Relaxed structures from a DFT study of a Ga vacancy near the interface of HfO2 on GaAs(110)

They can include metastable forms and reference structures, such as a clean host or a free molecule. Learned potentials proposed many of the starting structures, and made any amorphous part.

A periodic cell (As96Ga95H8Hf78O156, charge -2, net moment 1 μB), relaxed in HSE06:
433
Lattice="11.3358 12.0234 0 -11.3358 12.0234 0 -0.0142 0.5917 27.5038" pbc="T T T"
As -4.217 12.096 0.04
Ga -3.122 14.283 0.137
Ga 8.207 14.294 0.135
As -10.086 12.135 0.3
As 1.237 12.121 0.324
As -4.436 16.389 0.286
As 6.931 16.414 0.297
As 1.302 4.059 0.438
Ga 2.818 14.041 0.431
Ga -8.523 14.104 0.431
As 1.328 16.062 0.438
Ga 8.687 10.377 0.481
Ga 2.619 10.108 0.58
Ga -8.671 10.162 0.578
Ga -2.527 10.364 0.643
Ga -2.842 18.188 0.632
Ga -2.748 6.145 0.747
As -3.948 8.313 0.66
As 7.33 8.321 0.662
As 1.293 20.105 0.721
Ga 2.583 6.079 0.787
As 1.243 8.092 0.813
Ga 2.631 18.047 0.807
As -1.521 2.178 2.187
Ga -5.478 12.22 2.197
Ga 5.834 12.208 2.189
As -1.522 14.205 2.193
Ga 0.012 0.241 2.395
Ga -0.15 4.19 2.434
As -7.011 10.242 2.365
As 4.299 10.253 2.359
Ga -0.083 12.168 2.398
As -7.043 14.144 2.407
As 4.294 14.148 2.406
Ga -5.692 16.204 2.407
Ga 5.666 16.195 2.403
As 4.304 6.208 2.482
As -1.178 6.383 2.544
Ga -5.592 8.247 2.49
Ga 5.673 8.244 2.505
Ga -0.032 16.105 2.458
As 4.335 18.244 2.495
As -1.125 9.999 2.589
As -1.386 18.164 2.562
As -1.376 22.279 2.553
Ga -0.09 20.227 2.701
As -4.234 12.182 4.334
As 7.074 12.201 4.34
Ga -2.831 14.184 4.288
Ga 8.505 14.193 4.284
As 1.433 4.158 4.359
Ga -2.777 6.161 4.353
Ga 2.801 6.206 4.431
As 1.417 8.236 4.422
Ga -2.745 10.23 4.366
Ga -8.458 10.251 4.387
Ga 2.828 10.252 4.359
As -9.902 12.245 4.417
As 1.413 12.261 4.397
Ga -8.433 14.21 4.428
Ga 2.912 14.184 4.433
As -4.265 16.18 4.413
As 1.469 16.19 4.402
As 7.098 16.199 4.398
As -4.182 8.206 4.475
As 7.098 8.203 4.491
Ga 8.489 10.228 4.499
Ga -2.872 18.184 4.501
Ga 2.868 18.218 4.472
As 1.475 20.242 4.546
As -1.408 2.196 6.321
Ga -5.631 12.199 6.345
As -1.408 14.209 6.325
Ga 0.018 0.203 6.437
Ga 0.031 4.199 6.365
As -1.414 6.187 6.416
As 4.247 6.2 6.45
Ga -5.628 8.212 6.431
Ga -0.004 8.204 6.425
As -7.069 10.211 6.415
As 4.227 10.21 6.404
Ga 0.024 12.205 6.429
Ga 5.674 12.198 6.352
Ga -5.673 16.207 6.426
Ga 0.027 16.201 6.386
Ga 5.701 16.205 6.416
Ga 5.653 8.211 6.46
As -1.407 10.213 6.453
As -7.062 14.193 6.456
As 4.279 14.207 6.461
As -1.398 18.211 6.459
As 4.294 18.22 6.471
Ga 0.019 20.224 6.518
As -1.39 22.232 6.48
Ga -2.823 14.216 8.334
Ga 8.516 14.214 8.332
As 1.457 4.194 8.365
Ga -2.813 6.197 8.422
As 1.43 8.192 8.449
Ga -8.489 10.22 8.429
Ga 2.825 10.215 8.426
As -4.22 12.193 8.355
As 7.107 12.192 8.351
As -4.256 16.216 8.437
As 1.463 16.221 8.374
As 7.095 16.214 8.438
Ga -2.831 18.22 8.449
Ga 2.857 6.204 8.472
As -4.234 8.213 8.455
As 7.086 8.213 8.459
Ga -2.782 10.197 8.47
Ga 8.539 10.197 8.489
As -9.924 12.211 8.478
As 1.407 12.216 8.478
Ga -8.487 14.197 8.455
Ga 2.85 14.194 8.457
Ga 2.879 18.222 8.479
As 1.453 20.216 8.504
As -1.359 2.211 10.319
Ga -5.655 12.199 10.332
Ga 5.672 12.196 10.331
As -1.362 14.241 10.321
Ga 0.066 4.209 10.351
As -1.404 6.183 10.433
Ga -5.676 8.244 10.437
Ga 5.646 8.244 10.445
Ga -5.71 16.211 10.431
Ga 0.067 16.233 10.358
Ga 5.638 16.208 10.429
As -1.406 18.208 10.445
As 4.254 6.221 10.506
Ga 0.056 8.153 10.491
As -7.132 10.227 10.462
As -1.339 10.172 10.495
As 4.192 10.226 10.457
Ga -11.309 12.216 10.532
Ga 0.024 12.218 10.531
As -7.096 14.186 10.477
As 4.241 14.189 10.477
As 4.268 18.242 10.513
Ga 0.058 20.175 10.522
As -1.34 22.193 10.502
As -4.049 12.192 12.201
As 7.281 12.191 12.198
Ga -2.838 14.312 12.241
Ga 8.5 14.309 12.239
As 1.525 4.179 12.323
Ga -2.942 6.222 12.346
As 1.527 16.204 12.327
As -4.306 8.239 12.448
As -4.311 16.227 12.436
As 7.032 16.225 12.435
Ga -2.95 18.245 12.354
As 7.024 8.239 12.451
Ga -2.754 10.127 12.49
Ga 8.574 10.128 12.494
Ga -8.591 10.218 12.49
Ga 2.733 10.217 12.485
Ga 2.97 6.156 12.636
As 1.446 8.123 12.551
As -9.971 12.239 12.638
As 1.36 12.242 12.639
Ga -8.423 14.161 12.577
Ga 2.912 14.16 12.577
Ga 2.979 18.176 12.64
As 1.457 20.146 12.567
Ga -5.645 12.108 13.937
Ga 5.683 12.108 13.931
Ga -0.004 4.507 14.148
As -1.317 2.348 14.194
As -1.318 14.373 14.196
Ga -0.004 16.529 14.151
As -1.665 6.248 14.404
Ga -0.156 8.204 14.419
As -7.169 10.242 14.407
As 4.157 10.242 14.402
As -1.665 18.272 14.406
Ga -0.152 20.224 14.422
Ga -5.684 8.251 14.502
Ga 5.643 8.253 14.504
Ga -5.642 16.192 14.531
Ga 5.698 16.189 14.528
Ga -0.211 12.24 14.632
Ga 11.128 12.24 14.63
As -6.985 14.089 14.56
As 4.349 14.089 14.56
As 4.289 6.192 14.745
As -1.541 10.202 14.683
As 4.296 18.212 14.747
As -1.536 22.224 14.679
H -2.364 14.442 15.288
H 8.97 14.433 15.284
O 1.152 5.06 15.438
O 1.146 17.082 15.448
O -4.856 11.699 15.613
O 6.475 11.69 15.603
H -4.726 8.466 15.721
H 6.601 8.47 15.723
O -4.321 16.161 15.968
O 7.017 16.155 15.968
O 0.398 8.031 16.32
O 0.4 20.049 16.32
O 0.081 0.742 16.515
O 0.079 12.764 16.519
Hf -6.965 11.948 16.623
Hf 4.361 11.944 16.618
Hf -3.009 5.622 16.74
Hf -3.012 17.65 16.741
Hf 1.567 6.267 16.828
Hf 1.568 18.287 16.837
O -2.677 7.895 17.219
O -2.68 19.924 17.219
O -2.276 3.823 17.308
Hf -1.103 9.072 17.347
O -2.274 15.855 17.311
Hf -1.102 21.097 17.338
O -4.805 6.304 17.439
Hf -4.103 11.626 17.401
Hf 7.222 11.618 17.391
O -4.808 18.333 17.441
O -8.598 10.775 17.489
O 2.73 10.773 17.49
O -8.259 13.236 17.468
O -5.483 13.23 17.483
O 3.073 13.233 17.469
O 5.854 13.228 17.469
O 3.232 7.502 17.642
Hf -4.417 14.902 17.632
Hf 6.919 14.898 17.632
O 3.238 19.523 17.639
Hf -0.95 2.339 17.656
O 2.89 4.932 17.711
O 8.525 13.342 17.7
O -2.815 13.352 17.687
Hf -0.953 14.364 17.657
O 2.894 16.953 17.716
O -5.969 10.528 17.772
O 5.36 10.527 17.768
O -2.356 10.672 17.82
O 8.971 10.666 17.818
O -6.248 15.819 17.865
O 5.089 15.816 17.863
Hf 4.635 5.955 18.022
Hf 4.639 17.974 18.025
O 0.238 5.564 18.056
Hf -10.039 12.213 18.064
Hf 1.292 12.211 18.07
O 0.244 17.588 18.072
O 1.077 2.475 18.213
O 1.074 14.5 18.215
Hf -8.134 15.061 18.395
Hf 3.206 15.057 18.396
Hf -7.63 9.311 18.483
Hf 3.696 9.312 18.494
O -2.619 5.953 18.744
O 0.056 10.429 18.695
O -2.619 17.988 18.743
O 0.062 22.456 18.672
Hf -3.917 7.567 18.937
Hf -3.92 19.599 18.937
O -0.725 7.952 19.076
O -0.528 12.968 19.135
O 10.812 12.968 19.134
O -0.709 19.981 19.065
O -6.057 7.755 19.235
O 5.273 7.766 19.233
O -4.075 11.793 19.502
O 7.246 11.794 19.491
Hf -2.003 11.697 19.624
Hf 9.318 11.713 19.605
O -0.921 3.471 19.678
Hf -0.787 5.942 19.653
O -4.18 15.251 19.667
O 7.154 15.251 19.669
O -0.923 15.494 19.685
Hf -0.794 17.973 19.658
O 2.152 9.091 19.882
O -3.66 9.282 19.863
O 7.676 9.283 19.882
O 2.153 21.116 19.869
O -9.401 12.713 19.989
O 1.936 12.722 19.988
O -6.999 14.181 20.045
O 4.342 14.183 20.045
O -6.419 17.27 19.986
O 4.926 17.261 19.991
O 2.242 3.766 20.057
O 2.248 15.786 20.058
O -7.115 10.349 20.221
O 4.215 10.366 20.223
Hf 0.718 2.421 20.446
Hf 0.16 9.153 20.399
Hf 0.717 14.447 20.447
Hf 0.161 21.197 20.381
Hf -5.049 10.477 20.669
Hf 6.279 10.487 20.668
O -4.084 6.834 20.841
O -4.094 18.848 20.831
Hf -2.561 3.406 20.942
Hf -2.564 15.423 20.945
O 0.669 6.402 21.041
O -2.393 13.278 20.989
O 8.933 13.285 20.975
Hf -5.812 15.489 20.978
Hf 5.529 15.484 20.986
O -1.211 10.595 21.105
O 0.665 18.402 21.058
O -1.212 22.636 21.085
O -1.93 5.296 21.235
O -1.944 17.318 21.234
Hf 5.253 6.81 21.271
Hf -7.845 12.628 21.251
Hf 3.492 12.625 21.252
Hf 5.263 18.822 21.278
O 3.292 19.092 21.45
O 3.287 7.074 21.466
Hf 2.249 5.18 21.576
O -5.915 12.106 21.616
O 5.422 12.114 21.62
Hf 2.263 17.187 21.581
O -1.283 8.054 21.723
Hf -8.211 9.164 21.749
O -1.279 20.081 21.685
Hf 3.121 9.174 21.774
O -6.046 8.824 21.893
O 5.286 8.832 21.887
O 0.155 1.296 22.091
O 0.883 3.702 22.114
O 0.163 13.313 22.089
O 0.899 15.716 22.126
O -4.126 16.359 22.124
O 7.223 16.365 22.126
O 1.141 8.921 22.246
O -7.236 16.305 22.239
O 1.141 20.94 22.231
O 7.541 10.872 22.337
O 4.112 16.312 22.256
O -3.811 10.84 22.355
Hf -3.155 6.269 22.6
O -8.285 11.066 22.558
O 3.042 11.077 22.551
O -8.452 13.901 22.584
O 2.895 13.907 22.587
Hf -3.178 18.29 22.597
O -5.418 14.341 22.71
O 5.926 14.349 22.718
Hf -2.148 21.601 22.748
Hf -2.127 9.575 22.793
O -2.02 2.988 22.856
Hf -1.663 12.929 22.893
Hf 9.661 12.918 22.871
O -2.027 15.02 22.865
Hf 0.2 7.27 23.118
Hf 0.192 19.274 23.073
O -5.457 6.513 23.193
O -5.47 18.533 23.186
O -3.608 20.3 23.327
O 1.763 5.894 23.389
O -3.59 8.269 23.365
Hf -5.083 12.273 23.411
Hf 6.253 12.285 23.417
O 1.779 17.926 23.392
O -1.348 6.062 23.635
O -1.361 18.086 23.625
Hf 0.929 2.435 23.757
O -1.313 11.156 23.818
Hf 0.967 14.414 23.756
O -1.311 23.167 23.801
Hf -5.533 8.647 23.93
Hf 5.77 8.655 23.935
O -7.813 8.845 23.949
O 3.542 8.895 23.98
O -3.433 13.165 24.048
Hf -7.121 15.065 23.963
Hf 4.231 15.061 23.981
Hf -3.741 15.209 24.031
Hf 7.614 15.214 24.038
O 7.911 13.167 24.051
O -1.064 8.609 24.229
O -1.089 20.625 24.186
O -5.807 10.605 24.303
O 5.567 10.613 24.312
O -3.523 5.329 24.493
O -6.754 12.973 24.482
O 4.581 12.967 24.477
O -3.538 17.349 24.489
O -0.629 1.443 24.615
Hf 3.409 11.344 24.564
Hf -7.929 11.376 24.555
O -0.609 13.473 24.619
O -9.623 12.435 24.666
O 1.729 12.44 24.659
O 2.417 3.217 24.834
O 4.005 5.029 24.768
O 2.426 15.25 24.837
O 4.014 17.061 24.811
O 0.176 4.226 24.896
O 0.182 16.263 24.907
O -5.424 15.552 25.02
O 5.927 15.556 25.024
O 0.899 7.279 25.192
Hf -5.533 17.701 25.214
Hf 5.824 17.704 25.227
O 0.876 19.309 25.169
Hf 2.036 5.258 25.306
O 0.974 9.886 25.335
Hf 2.031 17.274 25.3
O 0.95 21.897 25.337
Hf -1.516 5.105 25.405
Hf -0.018 11.661 25.43
Hf -1.522 17.114 25.386
Hf -0.033 23.696 25.406
O -5.665 7.619 25.571
O 5.716 7.617 25.574
Hf 2.541 20.565 25.68
O -2.519 3.381 25.794
Hf 2.532 8.543 25.795
O -2.526 15.404 25.789
Hf -0.609 20.601 26.093
Hf -0.582 8.58 26.169
O -7.928 10.319 26.31
O 3.451 10.34 26.323
O 3.149 6.735 26.4
O 3.099 18.796 26.424
O -1.579 6.782 26.583
O -1.293 10.444 26.62
O -1.603 18.812 26.571
O -1.331 22.454 26.601
H -7.465 14.647 26.787
H 3.877 14.639 26.786
H -4.854 8.915 26.962
H 6.424 8.87 26.965
As 7.031 12.731 27.496

A periodic cell (As96Ga95H8Hf78O156, charge -3), relaxed in HSE06:
433
Lattice="11.3358 12.0234 0 -11.3358 12.0234 0 -0.0142 0.5917 27.5038" pbc="T T T"
As -4.274 12.127 0.005
As 7.043 12.138 0.001
Ga -3.136 14.287 0.147
Ga 8.203 14.295 0.148
As -10.088 12.138 0.302
As 1.237 12.116 0.324
As -4.443 16.399 0.292
As 6.905 16.405 0.29
As 1.294 4.067 0.438
Ga 2.818 14.034 0.433
Ga -8.526 14.116 0.436
As 1.328 16.06 0.44
Ga 8.684 10.377 0.489
As -3.974 8.326 0.639
Ga 2.625 10.106 0.595
Ga -8.673 10.166 0.583
Ga -2.585 10.411 0.624
Ga -2.845 18.194 0.638
Ga -2.783 6.144 0.739
As 7.328 8.323 0.669
As 1.293 20.105 0.723
Ga 2.579 6.086 0.804
As 1.232 8.094 0.78
Ga 2.631 18.044 0.811
As -1.516 2.193 2.193
Ga -5.488 12.23 2.193
Ga 5.816 12.186 2.198
As -1.522 14.195 2.192
Ga 0.008 0.247 2.4
Ga -0.146 4.213 2.45
As -7.014 10.243 2.37
As 4.277 10.243 2.399
Ga -0.088 12.143 2.401
As 4.29 14.139 2.412
As -7.05 14.154 2.413
Ga -5.709 16.223 2.415
Ga 5.658 16.19 2.41
As 4.281 6.214 2.52
As -1.2 6.401 2.512
Ga -5.588 8.249 2.492
Ga 5.656 8.24 2.505
As -1.168 9.991 2.52
Ga -0.038 16.099 2.459
As 4.334 18.244 2.499
As -1.387 18.162 2.566
As -1.376 22.281 2.559
Ga -0.093 20.226 2.704
As 1.272 8.203 4.229
As -4.232 12.176 4.329
As 7.072 12.199 4.344
Ga -2.834 14.183 4.287
Ga 8.502 14.192 4.287
As 1.449 4.196 4.366
Ga -2.759 6.17 4.357
Ga 2.769 10.116 4.415
Ga -2.728 10.229 4.351
Ga -8.462 10.254 4.39
As 1.422 12.21 4.396
As -9.901 12.251 4.419
Ga 2.897 14.148 4.434
Ga -8.447 14.234 4.432
As -4.267 16.179 4.416
As 1.468 16.173 4.401
As 7.105 16.206 4.397
Ga 2.765 6.316 4.498
As -4.178 8.209 4.474
As 7.09 8.201 4.494
Ga 8.483 10.223 4.502
Ga -2.878 18.186 4.504
Ga 2.864 18.207 4.474
As 1.476 20.238 4.548
As -1.406 2.198 6.323
Ga -5.631 12.202 6.337
As -1.406 14.201 6.324
Ga 0.016 0.204 6.437
Ga 0.03 4.208 6.355
As -1.386 6.213 6.413
Ga -5.625 8.21 6.427
Ga 0.112 8.201 6.36
As -7.067 10.21 6.415
As -1.378 10.181 6.437
As 4.236 10.208 6.412
Ga 0.021 12.19 6.414
Ga 5.674 12.186 6.359
Ga -5.668 16.211 6.436
Ga 0.026 16.193 6.383
Ga 5.702 16.198 6.411
As 4.264 6.192 6.468
Ga 5.654 8.209 6.477
As -7.061 14.195 6.455
As 4.279 14.199 6.457
As -1.397 18.206 6.46
As 4.295 18.216 6.47
Ga 0.018 20.221 6.519
As -1.389 22.23 6.482
As -4.212 12.184 8.347
Ga -2.816 14.209 8.334
Ga 8.52 14.213 8.334
As 1.461 4.2 8.362
Ga -2.797 6.197 8.405
As -4.226 8.21 8.45
Ga -8.487 10.22 8.426
Ga -2.762 10.189 8.444
Ga 2.838 10.202 8.431
As 7.115 12.192 8.355
As -4.245 16.207 8.444
As 1.466 16.215 8.372
As 7.101 16.216 8.433
Ga 2.87 6.21 8.482
As 1.436 8.189 8.461
As 7.099 8.21 8.469
Ga 8.545 10.195 8.494
As -9.92 12.212 8.477
As 1.412 12.204 8.472
Ga -8.486 14.203 8.452
Ga 2.851 14.183 8.453
Ga -2.826 18.215 8.454
Ga 2.881 18.216 8.476
As 1.456 20.213 8.504
As -1.353 2.213 10.323
Ga 0.074 4.211 10.347
Ga -5.647 12.196 10.324
Ga 5.68 12.192 10.333
As -1.353 14.231 10.323
As -1.399 6.183 10.43
Ga -5.668 8.241 10.429
Ga -5.701 16.209 10.434
Ga 0.072 16.226 10.358
Ga 5.644 16.205 10.422
As -1.397 18.203 10.45
As 4.264 6.216 10.521
Ga 0.071 8.149 10.491
Ga 5.654 8.241 10.451
As -7.126 10.224 10.459
As -1.333 10.165 10.488
As 4.202 10.224 10.466
Ga -11.304 12.217 10.531
Ga 0.034 12.209 10.524
As -7.09 14.183 10.474
As 4.247 14.185 10.475
As 4.274 18.239 10.511
Ga 0.064 20.173 10.523
As -1.332 22.192 10.507
As -4.045 12.188 12.199
As 7.289 12.19 12.203
Ga -2.829 14.307 12.242
Ga 8.506 14.308 12.241
As 1.532 4.178 12.324
Ga -2.936 6.219 12.34
As 1.534 16.2 12.328
As -4.301 8.237 12.444
As -4.301 16.221 12.439
As 7.036 16.224 12.433
Ga -2.942 18.242 12.357
As 7.032 8.237 12.459
Ga -2.747 10.124 12.48
Ga 8.581 10.127 12.496
Ga -8.583 10.216 12.486
Ga 2.744 10.212 12.489
Ga 2.98 6.154 12.647
As 1.453 8.119 12.561
As -9.963 12.237 12.638
As 1.368 12.236 12.638
Ga -8.416 14.16 12.574
Ga 2.919 14.155 12.574
Ga 2.986 18.173 12.638
As 1.464 20.144 12.569
Ga -5.64 12.105 13.936
Ga 5.688 12.104 13.933
Ga 0.003 4.509 14.147
As -1.309 2.347 14.198
As -1.309 14.369 14.199
Ga 0.004 16.527 14.152
As -1.662 6.247 14.404
Ga -0.151 8.203 14.421
As -7.165 10.239 14.408
As 4.163 10.24 14.41
As -1.657 18.269 14.41
Ga -0.146 20.223 14.423
Ga -5.678 8.248 14.498
Ga 5.653 8.253 14.512
Ga -5.633 16.188 14.531
Ga 5.703 16.186 14.525
Ga -0.202 12.235 14.629
Ga 11.136 12.239 14.628
As -6.979 14.086 14.561
As 4.353 14.086 14.56
As -1.537 10.2 14.681
As 4.302 18.21 14.747
As -1.528 22.223 14.683
As 4.303 6.188 14.757
H -2.354 14.433 15.293
H 8.983 14.426 15.293
O 1.158 5.065 15.439
O 1.153 17.081 15.45
O -4.852 11.698 15.613
O 6.483 11.693 15.605
H -4.722 8.464 15.719
H 6.606 8.474 15.734
O -4.314 16.157 15.97
O 7.019 16.155 15.967
O 0.398 8.03 16.326
O 0.402 20.05 16.324
O 0.083 0.74 16.517
O 0.081 12.763 16.52
Hf -6.966 11.949 16.621
Hf 4.363 11.946 16.619
Hf -3.009 5.622 16.738
Hf -3.007 17.649 16.743
Hf 1.564 6.269 16.834
Hf 1.567 18.288 16.839
O -2.678 7.898 17.218
O -2.677 19.923 17.22
O -2.277 3.823 17.311
Hf -1.104 9.074 17.345
O -2.269 15.855 17.313
Hf -1.101 21.098 17.34
O -4.806 6.305 17.436
Hf -4.105 11.625 17.402
Hf 7.223 11.618 17.394
O -4.804 18.33 17.441
O -8.599 10.775 17.488
O 2.731 10.774 17.491
O -8.259 13.236 17.47
O -5.483 13.229 17.483
O 3.074 13.235 17.469
O 5.854 13.229 17.472
O 3.23 7.503 17.641
Hf -4.417 14.901 17.634
Hf 6.92 14.899 17.633
O 3.237 19.524 17.638
Hf -0.951 2.339 17.656
O 2.888 4.934 17.718
O 8.526 13.343 17.702
O -2.815 13.352 17.69
Hf -0.951 14.363 17.655
O 2.893 16.955 17.719
O -5.971 10.528 17.771
O 5.362 10.529 17.769
O -2.357 10.674 17.822
O 8.972 10.666 17.819
O -6.25 15.818 17.859
O 5.089 15.817 17.859
Hf 4.635 5.956 18.016
Hf 4.639 17.975 18.022
O 0.232 5.561 18.055
Hf -10.039 12.213 18.066
Hf 1.293 12.211 18.07
O 0.243 17.588 18.072
O 1.076 2.475 18.213
O 1.074 14.502 18.214
Hf -8.134 15.062 18.397
Hf 3.205 15.058 18.397
Hf -7.631 9.311 18.483
Hf 3.696 9.312 18.494
O -2.621 5.955 18.742
O 0.057 10.43 18.691
O -2.618 17.987 18.745
O 0.06 22.456 18.676
Hf -3.919 7.568 18.935
Hf -3.921 19.597 18.937
O -0.724 7.953 19.072
O -0.527 12.97 19.135
O 10.812 12.968 19.134
O -0.709 19.98 19.068
O -6.06 7.755 19.231
O 5.273 7.765 19.228
O -4.077 11.794 19.504
O 7.248 11.794 19.494
Hf -2.005 11.702 19.623
Hf 9.319 11.713 19.608
O -0.923 3.469 19.678
Hf -0.79 5.944 19.653
O -4.182 15.253 19.667
O 7.154 15.251 19.669
O -0.923 15.497 19.688
Hf -0.794 17.971 19.661
O 2.152 9.092 19.879
O -3.665 9.283 19.86
O 7.676 9.283 19.879
O 2.151 21.116 19.869
O -9.401 12.714 19.99
O 1.937 12.724 19.986
O -6.999 14.182 20.045
O 4.342 14.185 20.044
O -6.416 17.269 19.982
O 4.927 17.262 19.988
O 2.242 3.763 20.059
O 2.247 15.789 20.059
O -7.115 10.347 20.221
O 4.216 10.366 20.222
Hf 0.716 2.421 20.448
Hf 0.16 9.154 20.397
Hf 0.717 14.449 20.449
Hf 0.159 21.196 20.385
Hf -5.051 10.478 20.67
Hf 6.28 10.485 20.669
O -4.087 6.835 20.838
O -4.096 18.85 20.832
Hf -2.563 3.405 20.943
Hf -2.565 15.427 20.947
O 0.668 6.402 21.035
O -2.395 13.281 20.987
O 8.934 13.284 20.976
Hf -5.813 15.49 20.981
Hf 5.528 15.484 20.987
O -1.214 10.596 21.099
O 0.663 18.403 21.059
O -1.213 22.636 21.088
O -1.934 5.296 21.233
O -1.946 17.322 21.236
Hf 5.251 6.807 21.271
Hf -7.847 12.633 21.255
Hf 3.491 12.626 21.252
Hf 5.261 18.821 21.276
O 3.289 19.093 21.449
O 3.285 7.074 21.461
Hf 2.246 5.182 21.576
O -5.918 12.106 21.616
O 5.42 12.111 21.62
Hf 2.26 17.188 21.584
O -1.284 8.055 21.716
O -1.281 20.084 21.689
Hf -8.213 9.165 21.751
Hf 3.121 9.175 21.776
O -6.049 8.823 21.892
O 5.287 8.83 21.883
O 0.152 1.297 22.093
O 0.875 3.705 22.112
O 0.16 13.315 22.086
O 0.897 15.717 22.127
O -4.129 16.361 22.124
O 7.221 16.363 22.126
O 1.14 8.918 22.24
O -7.236 16.311 22.238
O 1.14 20.94 22.233
O 7.54 10.873 22.337
O 4.11 16.316 22.254
O -3.816 10.841 22.355
O 3.035 11.079 22.546
Hf -3.16 6.269 22.6
O -8.289 11.068 22.556
O -8.458 13.908 22.581
O 2.893 13.911 22.581
Hf -3.183 18.293 22.6
O -5.424 14.342 22.709
O 5.92 14.347 22.714
Hf -2.128 9.575 22.79
Hf -2.15 21.601 22.753
O -2.021 2.987 22.857
Hf -1.666 12.932 22.893
Hf 9.66 12.916 22.874
O -2.032 15.023 22.864
Hf 0.197 7.271 23.119
Hf 0.189 19.274 23.078
O -5.457 6.512 23.189
O -5.473 18.534 23.186
O -3.612 20.302 23.328
O 1.761 5.893 23.387
O -3.593 8.269 23.364
Hf -5.089 12.275 23.413
Hf 6.248 12.286 23.419
O 1.775 17.927 23.394
O -1.353 6.062 23.631
O -1.365 18.087 23.628
Hf 0.921 2.444 23.759
O -1.317 11.159 23.81
Hf 0.965 14.411 23.757
O -1.313 23.168 23.805
Hf -5.535 8.647 23.929
Hf 5.76 8.655 23.936
O -7.817 8.849 23.949
O 3.54 8.898 23.971
O -3.437 13.166 24.045
O 7.907 13.167 24.05
Hf -7.125 15.068 23.963
Hf 4.226 15.06 23.979
Hf -3.742 15.211 24.038
Hf 7.617 15.214 24.045
O -1.062 8.612 24.22
O -1.09 20.626 24.19
O -5.81 10.605 24.302
O 5.563 10.613 24.31
O -3.527 5.33 24.494
O -6.762 12.974 24.477
O 4.573 12.966 24.473
O -3.542 17.352 24.491
O -0.633 1.444 24.617
Hf 3.398 11.341 24.565
Hf -7.934 11.374 24.556
O -0.615 13.476 24.616
O -9.626 12.437 24.667
O 1.726 12.45 24.651
O 2.412 3.221 24.832
O 4.002 5.031 24.77
O 2.422 15.251 24.835
O 4.01 17.059 24.809
O 0.171 4.229 24.894
O 0.178 16.266 24.91
O -5.428 15.554 25.018
O 5.924 15.553 25.017
O 0.892 7.279 25.184
Hf -5.537 17.703 25.222
Hf 5.819 17.7 25.231
O 0.874 19.311 25.171
Hf 2.033 5.266 25.311
O 0.971 9.897 25.314
Hf 2.027 17.274 25.305
O 0.95 21.9 25.338
Hf -1.52 5.111 25.407
Hf -0.024 11.661 25.431
Hf -1.526 17.117 25.392
Hf -0.033 23.698 25.413
O -5.677 7.616 25.564
O 5.715 7.618 25.574
Hf 2.54 20.565 25.685
O -2.523 3.386 25.796
Hf 2.517 8.545 25.803
O -2.531 15.408 25.789
Hf -0.61 20.603 26.099
Hf -0.593 8.59 26.172
O -7.929 10.32 26.311
O 3.449 10.339 26.321
O 3.143 6.739 26.401
O 3.097 18.795 26.425
O -1.596 6.792 26.571
O -1.309 10.452 26.6
O -1.604 18.816 26.573
O -1.33 22.456 26.604
H 3.874 14.643 26.784
H -7.473 14.656 26.786
H -4.921 8.918 26.973
H 6.428 8.871 26.968
